{"compound": "monoclinic NbCo2Te3", "space_group": "P21/m", "system": "neutral Te monovacancy (next to 3 Co and 2 Nb), 24 atoms/cell", "method": "r2SCAN", "density of states N(E) averaged over approximately E_F ± 0.4 eV [states/eV per atom]": 0.489, "degree of spin polarisation around E_F [%]": -40.83, "total spin moment m_s of the cell [μ_B]": 10.41, "maximum site-projected spin moment [μ_B]": 1.780}
{"compound": "orthorhombic Au5Ag4In2", "space_group": "Pbam", "method": "LDA", "density of states N(E) averaged over approximately E_F ± 0.4 eV [states/eV per atom]": 0.286}
{"compound": "tetragonal IrCuAl6", "space_group": "P4/mmm", "system": "neutral Al monovacancy (next to 8 Al and 4 Cu), 32 atoms/cell", "method": "r2SCAN", "density of states N(E) averaged over approximately E_F ± 0.4 eV [states/eV per atom]": 0.384}
{"compound": "SrCu2Al3", "space_group": "Cmcm", "method": "HISS", "density of states N(E) averaged over approximately E_F ± 0.4 eV [states/eV per atom]": 0.163}
{"compound": "hexagonal YCu3Ga2", "space_group": "P63/mmc", "system": "neutral Cu monovacancy (12-fold site), 36 atoms/cell", "method": "r2SCAN+SOC", "density of states N(E) averaged over approximately E_F ± 0.4 eV [states/eV per atom]": 0.419}
{"compound": "cubic Ag3AsO4", "space_group": "P-43n", "system": "substitutional Na impurity at the As site, substituted fraction x = 1/4", "method": "r2SCAN", "density of states N(E) averaged over approximately E_F ± 0.4 eV [states/eV per atom]": 0.415}
{"compound": "monoclinic TaIrSi", "space_group": "P21/m", "method": "r2SCAN", "density of states N(E) averaged over approximately E_F ± 0.4 eV [states/eV per atom]": 0.351}
{"compound": "orthorhombic MnFe2Ge3", "space_group": "Cmmm", "system": "substitutional Al impurity at the Ge site (site 2 of 2), substituted fraction x = 1/18", "method": "r2SCAN", "density of states N(E) averaged over approximately E_F ± 0.4 eV [states/eV per atom]": 0.510, "degree of spin polarisation around E_F [%]": 11.64, "total spin moment m_s of the cell [μ_B]": 37.7, "maximum site-projected spin moment [μ_B]": 2.729}
{"compound": "CuAu-I-type PtMn", "system": "substitutional W impurity at the Mn site, substituted fraction x = 1/16", "method": "WC", "remark": "not the ground state", "density of states N(E) averaged over approximately E_F ± 0.4 eV [states/eV per atom]": 0.787, "degree of spin polarisation around E_F [%]": 10.97, "total spin moment m_s of the cell [μ_B]": 58.92, "maximum site-projected spin moment [μ_B]": 3.639}
{"compound": "rock-salt TaC", "space_group": "Fm-3m", "system": "substitutional Sc impurity at the Ta site, substituted fraction x = 1/27", "method": "PBEsol", "density of states N(E) averaged over approximately E_F ± 0.4 eV [states/eV per atom]": 0.299}
{"compound": "Ta6Ru5Rh", "space_group": "C2/m", "method": "r2SCAN", "density of states N(E) averaged over approximately E_F ± 0.4 eV [states/eV per atom]": 0.594}
{"compound": "tetragonal NbPt6Sn", "space_group": "P4/mmm", "method": "HSE12s", "density of states N(E) averaged over approximately E_F ± 0.4 eV [states/eV per atom]": 0.439}
{"compound": "IrO2", "space_group": "Pa-3", "system": "Se substituting for Ir, 1 in 16", "method": "LDA", "density of states N(E) averaged over approximately E_F ± 0.4 eV [states/eV per atom]": 0.573}
{"compound": "cubic Ti2Ru6B", "space_group": "Fm-3m", "method": "r2SCAN", "density of states N(E) averaged over approximately E_F ± 0.4 eV [states/eV per atom]": 1.054}
{"compound": "tetragonal CaLa2SnO", "space_group": "P4/mmm", "method": "SG4", "density of states N(E) averaged over approximately E_F ± 0.4 eV [states/eV per atom]": 0.768}
{"compound": "rhombohedral Ca2Y2Au3", "space_group": "R-3m", "system": "neutral Ca monovacancy, 28 atoms/cell", "method": "PBEsol", "density of states N(E) averaged over approximately E_F ± 0.4 eV [states/eV per atom]": 0.764}
{"compound": "orthorhombic Ni8InSn2", "space_group": "Immm", "system": "neutral In antisite on the Sn site, 33 atoms/cell", "method": "PBEsol", "density of states N(E) averaged over approximately E_F ± 0.4 eV [states/eV per atom]": 0.983}
{"compound": "tetragonal SrRuFeGe2", "space_group": "I-4m2", "system": "substitutional Ga impurity at the Ge site, x_Ga = 25%", "method": "WC", "density of states N(E) averaged over approximately E_F ± 0.4 eV [states/eV per atom]": 0.736, "degree of spin polarisation around E_F [%]": -40.20, "total spin moment m_s of the cell [μ_B]": 3.785, "maximum site-projected spin moment [μ_B]": 1.934}
{"compound": "tetragonal FePt2Ni", "space_group": "P4mm", "system": "substitutional Zn impurity at the Fe site, substituted fraction x = 1/8", "method": "r2SCAN", "density of states N(E) averaged over approximately E_F ± 0.4 eV [states/eV per atom]": 0.793, "degree of spin polarisation around E_F [%]": -47.56, "total spin moment m_s of the cell [μ_B]": 32.74, "maximum site-projected spin moment [μ_B]": 3.282}
{"compound": "monoclinic Pt7Ag5", "space_group": "C2/m", "system": "neutral Ag monovacancy (site 3 of 3), 36 atoms/cell", "method": "HSE06", "density of states N(E) averaged over approximately E_F ± 0.4 eV [states/eV per atom]": 0.474}
{"compound": "ScNiZn3", "space_group": "Pm-3m", "system": "neutral Zn interstitial, 30-atom cell", "method": "SCAN", "density of states N(E) averaged over approximately E_F ± 0.4 eV [states/eV per atom]": 0.415}
{"compound": "rhombohedral SrRhZnIn", "space_group": "R3m", "method": "LDA", "density of states N(E) averaged over approximately E_F ± 0.4 eV [states/eV per atom]": 0.547}
{"compound": "monoclinic Zn2Ga3In3", "space_group": "C2/m", "method": "r2SCAN", "density of states N(E) averaged over approximately E_F ± 0.4 eV [states/eV per atom]": 0.369}
{"compound": "tetragonal Ti2ZnAl", "space_group": "P4/mmm", "system": "neutral C interstitial, 32 atoms/cell", "method": "HISS", "density of states N(E) averaged over approximately E_F ± 0.4 eV [states/eV per atom]": 0.556}
{"compound": "hexagonal Y2Fe3Si", "space_group": "P63/mmc", "method": "r2SCAN", "density of states N(E) averaged over approximately E_F ± 0.4 eV [states/eV per atom]": 0.820, "degree of spin polarisation around E_F [%]": -63.36, "maximum site-projected spin moment [μ_B]": 2.628}
{"compound": "cubic Hf4Co7Ge6", "space_group": "Im-3m", "system": "substitutional Sb impurity at the Co site (6-fold site), substituted fraction x = 1/14", "method": "LDA", "density of states N(E) averaged over approximately E_F ± 0.4 eV [states/eV per atom]": 0.709}
{"compound": "NbNiAl2", "space_group": "P4/mmm", "system": "Si substituting for Al, 1 in 16", "method": "SCAN+rVV10", "density of states N(E) averaged over approximately E_F ± 0.4 eV [states/eV per atom]": 0.382}
{"compound": "orthorhombic MoReS2Te2", "space_group": "Imm2", "method": "r2SCAN", "density of states N(E) averaged over approximately E_F ± 0.4 eV [states/eV per atom]": 0.408}
{"compound": "orthorhombic NbMoS2Se2", "space_group": "Imm2", "system": "substitutional I impurity at the S site (next to 3 Nb), x_I = 12.5%", "method": "HSE06", "density of states N(E) averaged over approximately E_F ± 0.4 eV [states/eV per atom]": 0.192}
{"compound": "monoclinic Zr3SiGe2", "space_group": "C2/c", "method": "PBEsol", "density of states N(E) averaged over approximately E_F ± 0.4 eV [states/eV per atom]": 0.357, "ZrSi–ZrGe mixing energy (Cmcm endmembers as reference) [meV atom⁻¹]": 6.446}
{"compound": "monoclinic Ti4CuBi2", "space_group": "C2/c", "system": "neutral Ti antisite on the Bi site, 28 atoms/cell", "method": "HSE06", "density of states N(E) averaged over approximately E_F ± 0.4 eV [states/eV per atom]": 0.789}
{"compound": "AuSn2Sb", "space_group": "R-3m", "system": "neutral Au-on-Sn antisite, 28-atom cell", "method": "HSE06", "density of states N(E) averaged over approximately E_F ± 0.4 eV [states/eV per atom]": 0.415}